r2SCAN+rVV10//rev-vdW-DF2 run on Zn(C2H5) + H → Zn + C2H6 (all species adsorbed on Ir(111)) (remark: the same calculation in rev-vdW-DF2 missed its lab check) finished: activation energy E_a (reference: reactants adsorbed separately) = 1.03 eV
r²SCAN run on reduced-density amorphous InGaZnO4 (ρ = 4.75 g cm⁻³), O atom (bonded to 1 Ga and 2 Zn; 3.33 Å from the defect) at an O vacancy holding two H (charge 0; as two H on metals; the missing O was bonded to 1 Ga and 2 Zn; nearest metals Ga at 1.8 Å, Zn at 2.0 Å, Zn at 2.8 Å, In at 2.9 Å and Ga at 3.7 Å) (remark: not checked against measurements; a learned potential made the glass; with the core hole its sign may differ) finished: ΔE_B(O 1s, initial state) with respect to the pristine-film O average = -0.38 eV, initial-state contribution to the O 1s binding energy shift, referenced to the same atom with no defect present = 0.02 eV
r2SCAN on r2SCAN+rVV10 geometries run on free-standing brookite TiO2(001) slab with 6 cation layers, both surfaces with 2 × (2 F in place of one O) per 50 Å² cell each, indexed to a 9.2 Å × 5.4 Å × 5.1 Å cell (remark: not checked against measurements) finished: surface formation energy (mean of both faces, relative to the crystal and free HF and H2O at 0 K) = -0.13 J m⁻², surface reaction energy for HF on the bare film, per O swapped for 2 F with H2O eliminated (negative if downhill) = -1.993 eV, abs(E_vac(top face) − E_vac(bottom face)) = 0.26 eV
B2GP-PLYP-D3(BJ)//ωB97X-D3(BJ) run on the gas-phase dissociative ionization e⁻ + GaMe2(OMe) → GaMe2⁺ + OCH3 + 2 e⁻ (remark: not checked against measurements) finished: 0 K thermochemical threshold energy = 10.00 eV
r2SCAN+rVV10 run on substrate-free alpha-Al2O3 film (R-3c corundum) with (0001) orientation and 8 layers of cations, indexed using lattice constants 4.8 × 4.8 × 13.0 Å, uncoated, variable-cell relaxation in plane, as-cut area basis (remark: not checked against measurements) finished: surface formation energy (mean of both faces) = 2.11 J m⁻², energy relative to the bulk α (corundum, R-3c) phase = 322.3 meV per cation, abs(E_vac(top face) − E_vac(bottom face)) = 0.00 eV
r²SCAN run on alpha-quartz SiO2 (P3221), B on Si's site next to a vacancy of O, charge +1 (remark: such values missed their lab check; an unsure alignment) finished: ΔE_B(O 1s) w.r.t. perfect bulk (initial-state approx., 1 atom, 3.4 Å from defect center) = 0.49 eV, ΔE_B(Si 2p) w.r.t. perfect bulk (initial-state approx., 1 atom, 3.7 Å from defect center) = 0.57 eV, ΔE_B(Si 2p) w.r.t. perfect bulk (initial-state approx., 1 atom, 3.9 Å from defect center) = 0.98 eV, ΔE_B(Si 2p) w.r.t. perfect bulk (initial-state approx., 1 atom, 4.1 Å from defect center) = 0.50 eV, ΔE_B(O 1s) w.r.t. perfect bulk (initial-state approx., 1 atom, 4.1 Å from defect center) = 3.38 eV, ΔE_B(O 1s) w.r.t. perfect bulk (initial-state approx., 1 atom, 4.7 Å from defect center) = 1.13 eV
r2SCAN + Boltzmann transport run on hcp Ru(10-10) roughened by a half-monolayer strip of its own atoms between two straight steps, cut with its top layer 0.78 Å above the next, steps about 12.8 Å apart, 69 Å² surface cell (remark: this method missed its lab check) finished: 1 - p (0 for a specular surface) = 0.564, surface-scattering contribution to the resistivity–thickness product per surface, thick-film limit, averaged over current directions = 3.82 μΩ cm nm, excess resistivity–thickness product per surface in the thick-film limit, with current along the [1-210] step edges = 3.66 μΩ cm nm, size-effect resistivity increase × thickness for one surface (thick film, J ∥ [0001], J ⊥ steps) = 3.95 μΩ cm nm
ωB97M-V//ωB97X-D3(BJ) run on gas-phase EI fragmentation pathway B(SiH3)2 + e⁻ → [B(SiH3)]⁺ + SiH3 + 2e⁻ (remark: not checked against measurements) finished: 0 K thermochemical threshold energy = 11.52 eV
harmonic transition-state theory on r2SCAN+rVV10//rev-vdW-DF2 run on surface reaction CH(ads) + O(ads) → OH(ads) + C(ads) on Pt(111) (remark: the same calculation in rev-vdW-DF2 missed its lab check on barriers) finished: lg(k_f/s⁻¹) at 200 °C, site-normalised, unit coverages = -8.3, lg(k_f/s⁻¹) at 300 °C, site-normalised, unit coverages = -4.5, lg(k_f/s⁻¹) at 400 °C, site-normalised, unit coverages = -1.8, log₁₀(k_−1/s⁻¹), reverse step, per site with θ = 1 for each reacting adsorbate, T = 300 °C = -0.9
r2SCAN+rVV10 run on 5-atom iridium nucleus on the surface of monolayer WS2, unreacted on the surface (remark: this method missed its lab check) finished: energy of the heaped or upright form less the flat-lying form = -1.34 eV
r2SCAN-D4//rev-vdW-DF2 run on gaseous Ga2(OtBu)6 in the saturated vapor over solid Ga2(OtBu)6, molecular crystal, space group P-1, 1 formula unit per primitive cell, hypothetical packing copied from the In analogue, an ordered model of a disordered crystal (remark: the same calculation in rev-vdW-DF2 missed its lab check on differences between like compounds; melting and decomposition are ignored; this method overstates metal-organics' vapor pressures, on average over tenfold) finished: vapour-phase mole fraction at the temperature where the vapour pressure reaches 1 Torr = 1
r2SCAN-D4/SMD//B3LYP-D4 with no outer waters run on aqueous conversion of [Ti(C2H4NO2)2(OH)2] (distorted octahedral, singlet, ligand bound by 2 amine N and 2 carboxyl O) to [TiO(C2H4NO2)(C2H5NO2)(OH)] (trigonal bipyramidal, singlet, ligand bound by 1 amine N and 2 carboxyl O, protonated at amine N), balanced by liquid water; ligand, in any protonation state: glycinate (remark: not checked against measurements) finished: standard Gibbs energy change (ΔG°, 25 °C) = 15.2 kJ mol⁻¹
LAK + Boltzmann transport with a constant relaxation time run on SrPdGe3 (I4mm), r2SCAN structure (remark: the same calculation in r2SCAN missed its lab check on Hall coefficients for a constant mean free path; a component's sign depends on the scattering that is assumed) finished: low-field Hall coefficient R_0 for H ∥ a at T = 295 K = 2.06 ×10⁻¹⁰ m³/C, 295 K low-field ordinary Hall coefficient (B along c, electrons negative, holes positive) = 3.62 ×10⁻¹⁰ m³/C, orientationally averaged weak-field ordinary Hall coefficient at 295 K = 2.58 ×10⁻¹⁰ m³/C
PBEsol ΔSCF on r2SCAN+rVV10 geometries run on bare Rh(111) surface, O atom (bonded to C; O-C 1.19 Å) of intact adsorbed dicobalt hexacarbonyl tert-butylacetylene, adsorbed at an areal density of 1.01/nm² (remark: not checked against measurements; at best metastable, as a reacted form is lower) finished: core-level O 1s binding-energy shift (relative to O bonded to C in gaseous CCTBA, after adding the adsorbate-free surface's work function) = -2.89 eV
RPBE on rescaled r2SCAN geometries run on Os (P63/mmc, no. 194), free-standing (0001) nanofilm (thickness 0.43 nm), 2-layer slab at 300 K, current in the [11-20] direction (remark: not checked against measurements) finished: width-normalized ballistic conductance at ΔE_F = -0.2 eV = 7.76 G₀/nm, width-normalized ballistic conductance at ΔE_F = -0.1 eV = 7.96 G₀/nm, width-normalized ballistic conductance at ΔE_F = +0.1 eV = 9.84 G₀/nm, width-normalized ballistic conductance at ΔE_F = +0.2 eV = 10.8 G₀/nm
PBEsol (partly with r2SCAN force constants) + T-matrix and Boltzmann transport run on diamond-cubic Ge (Fd-3m, no. 227), substitutional P impurity, +1 charge state, excluding phonon scattering by free carriers (remark: the same calculation in r2SCAN missed its lab check on dopants that give free carriers; the host's gap nearly or wholly closes in this functional) finished: lattice thermal conductivity at 300 K for a defect concentration of 1 × 10¹⁷ cm⁻³ = 49.9 W m⁻¹ K⁻¹, lattice component of the thermal conductivity at 300 K with 1 × 10¹⁸ defects per cm³ = 49.8 W m⁻¹ K⁻¹, phonon thermal conductivity at 300 K and a defect density of 1 × 10¹⁹ cm⁻³ = 49.2 W m⁻¹ K⁻¹, lattice thermal conductivity (LTC) with 1 × 10^20 defects/cm^3 at T = 300 K = 44.4 W m⁻¹ K⁻¹, κ_ph (T = 300 K, n_def = 1 × 10²¹ cm⁻³) = 30.1 W m⁻¹ K⁻¹
scalar-relativistic r2SCAN run on an isolated pair of neutral Ni and Sr atoms, lowest electronic state found, relative to the separate atoms (remark: not checked against measurements) finished: V(r = 1.2 Å) = 38.36 eV, V(r = 1.3 Å) = 22.81 eV, V(r = 1.4 Å) = 13.08 eV, V(r = 1.5 Å) = 7.063 eV, V(r = 1.6 Å) = 3.398 eV, V(r = 1.8 Å) = -0.092 eV
r2SCAN+rVV10 run on interface between Si4O5N2 and Si(001), Si dangling bond (backed by three Si, a model of the Pb1 centre) near the interface, 1.0 Å into the Si from interface 2, total charge 0, reaction: Si• + H2O → Si-OH + H (remark: one path at one site in one model; the bonds that change differ from those named; the released atom ends up bonded, not free; not checked against measurements) finished: barrier height for the reverse reaction = 0.50 eV
HISS run on two H at a single O vacancy site in amorphous In Ga Zn oxide with In, Ga and Zn in the atomic ratio 4:2:3, site mean (remark: a learned potential made the glass; not checked against measurements; in r2SCAN it would probably ionise first at some sites; a larger cell would probably lower r2SCAN's barrier at most sites) finished: smallest single-jump barrier from two H on metal atoms to molecular H2 in the 0 charge state = 1.70 eV
PBEsol ΔSCF on HSE06 geometries run on orthorhombic Hf0.5Zr0.5O2(100) on amorphous Al2O3, Al atom (bonded to 6 O at 1.92 to 2.01 Å; 1.0 Å into the amorphous Al2O3 from the interface) in a stack (remark: atoms' shifts narrowly missed their lab check; one small model of the interface; the alloy is an ordered stand-in; the frozen core made Al's shifts 12% off in test molecules) finished: ΔE_B(Al 2p) referenced to the average line position inside the a-Al2O3 layer = 0.18 eV, initial-state Al 2p CLS (vs. a-Al2O3 interior average) = 0.46 eV, final-state (relaxation) component of the Al 2p chemical shift referenced to the mean peak position inside the amorphous Al2O3 = -0.28 eV
r2SCAN + T-matrix and Boltzmann transport run on wurtzite AlN, Cr atom occupying an Al lattice site, q = +1, S = 2/2, n_def = 1×10²⁰ cm⁻³, without phonon–carrier scattering, orientational average (remark: this method missed its lab check on dopants that give free carriers; the defect's scattering is probably a little low; leaves out scattering by the defect's spin or reorientation) finished: κ_L (300 K, boundary MFP 20 nm) = 30.9 W m⁻¹ K⁻¹, κ_L (300 K, boundary MFP 100 nm) = 69.2 W m⁻¹ K⁻¹, κ_L (300 K, boundary MFP 1000 nm) = 129 W m⁻¹ K⁻¹
PBEsol + Landauer transport run on fcc Cu(111) / Al-terminated θ-CuAl2(110) junction, stacking from bottom to top, 4:1 coincidence cell, strain ≤ 2.7%, close-packed rows rotated by 28° from one crystal to the next (remark: the same calculation in r2SCAN missed its lab check on sharp joins of pure metals; an idealized interface; may not be converged) finished: specific resistance = 0.688 fΩ m², average probability that an electron coming from the lower Cu is reflected = 46.5 %, mean electron reflection probability for incidence from the upper CuAl2 = 36.0 %, area-normalized Landauer conductance = 0.5997 ×10¹⁵ S/m²
r²SCAN run on Hf0.5Zr0.5O2, tetragonal, S.G. P42/nmc, 6.25% of cation sites occupied by Ti, coherent with the (001) plane of the polar phase at -1% biaxial strain, in its own most stable orientation, one SQS supercell (Hf15Zr15Ti2O64) (remark: not checked against measurements; the tetragonal cell is distorted, and is tetragonal only on average) finished: average high-frequency dielectric constant ε_∞ = 4.95
r2SCAN-D4//ωB97X-D3(BJ) run on gaseous Fe(O2CH), name: (formato)iron (remark: not checked against measurements; a ground state's spin is unsure) finished: IE_v = 7.70 eV, IE_ad = 7.45 eV, vertical electron affinity (VEA) = 1.01 eV, AEA = 1.06 eV